Formula  Case  Method  Remark  Result
Si(100)-(2×1), with one F on each dimer atom  etch step (*Si)2SnF2 → the surface without it + SnF2(g) (SnF2 leaving; once the site has reacted with 1 F2; Sn in place of the reacting Si atom), 1.18 nm² cell  r²SCAN+rVV10  this method missed its lab check on barriers; a higher saddle may lie on the way; the saddle covers only a later part of the step; the saddle may be that of another motion  activation barrier 1.34 eV; overall barrier (largest rise from any state to a later one, desorption included) 2.16 eV
amorphous mixed oxide of indium, gallium and zinc in the atomic proportions 1:1:2  Zn atom (neighbours O at 1.83, 1.93 and 2.02 Å; nearest metal In at 3.19 Å; 2.32 Å from the defect) at an O vacancy (charge +2; the missing O was bonded to 2 In and 2 Zn; nearest metals Zn at 2.3 Å, In at 2.3 Å, In at 2.3 Å, Zn at 2.8 Å and Zn at 3.2 Å)  HSE06 ΔSCF on r²SCAN geometries  not checked against measurements; a learned potential made the glass; without the cell's charged background, about 0.2 eV higher per unit of positive charge  core-level Zn 2p binding-energy shift (relative to its element's mean in the defect-free film) 0.93 eV